Simulation summary

Crystal; Symmetry; System; Functional; Result
Mo3VSe7Te; P3m1; Sb substituting for Se (site 7 of 7), 3.57% Sb; mBEEF; "density of states within about 0.4 eV of the Fermi level 0.299 states/eV per atom; spin polarisation near the Fermi level 14.79 %; net spin moment of the cell 3.992 μB; largest spin moment on one atom 1.424 μB"
NiAs-type PtSn; P63/mmc; Co substituting for Sn, 1 in 16; MS0; "density of states within about 0.4 eV of the Fermi level 0.387 states/eV per atom; spin polarisation near the Fermi level -9.54 %; net spin moment of the cell 2.512 μB; largest spin moment on one atom 2.343 μB"
rutile WO2; P42/mnm; -; SCAN; density of states within about 0.4 eV of the Fermi level 0.291 states/eV per atom
Sr2Pd2Ag; No. 127; substitutional Pt on the Pd site, 1 in 12; DFT (r2SCAN); density of states within about 0.4 eV of the Fermi level 0.420 states/eV per atom
Ti8Ta2C5; No. 2; substitutional Mo on the Ti site (site 2 of 4), 1 in 16; DFT (r2SCAN); density of states within about 0.4 eV of the Fermi level 0.628 states/eV per atom
Mo2V2S7Se; No. 156; neutral S-site vacancy (site 6 of 7), 36-atom cell; rVV10; "density of states within about 0.4 eV of the Fermi level 0.302 states/eV per atom; spin polarisation near the Fermi level -29.09 %; net spin moment of the cell 5.199 μB; largest spin moment on one atom 0.787 μB"
La2Pd2Cu; No. 71; neutral Cu-site vacancy, 40-atom cell; HISS; density of states within about 0.4 eV of the Fermi level 0.577 states/eV per atom
CuCo3Ni2S8; No. 160; neutral Cu on the Ni site (6-fold site), 28-atom cell; DFT (PBEsol); density of states within about 0.4 eV of the Fermi level 0.540 states/eV per atom
HfTa3Si2; No. 42; neutral Ta-site vacancy (next to 3 Hf, 4 Si and 8 Ta), 36-atom cell; DFT (PBEsol); density of states within about 0.4 eV of the Fermi level 0.546 states/eV per atom
CaYIn6; No. 123; substitutional La on the Y site, 1 in 4; r2SCAN+SOC; density of states within about 0.4 eV of the Fermi level 0.449 states/eV per atom
BaRhB; P4/nmm; Ag substituting for Rh, 1 in 8; DFT (PBEsol); density of states within about 0.4 eV of the Fermi level 0.651 states/eV per atom
Ba5V5O14; P-3m1; Rh substituting for V (site 1 of 3), 1 in 5; MS-B86bl; "density of states within about 0.4 eV of the Fermi level 0.221 states/eV per atom; spin polarisation near the Fermi level 95.08 %; net spin moment of the cell 5.001 μB; largest spin moment on one atom 1.917 μB"
Mg2LaZn3; P6/mmm; Hg substituting for Zn, 1 in 18; HSE12; density of states within about 0.4 eV of the Fermi level 0.327 states/eV per atom
dicalcium cuprate; No. 71; substitutional Ge on the Cu site, 1 in 5; r2SCAN+D3(BJ); density of states within about 0.4 eV of the Fermi level 0.168 states/eV per atom
SrCa3Pt8; Cm; -; DFT (r2SCAN); density of states within about 0.4 eV of the Fermi level 0.537 states/eV per atom
hcp cobalt; No. 194; Sb on a lattice site, 1 in 36; r2SCAN+rVV10; "density of states within about 0.4 eV of the Fermi level 0.820 states/eV per atom; spin polarisation near the Fermi level -65.70 %; largest spin moment on one atom 1.870 μB"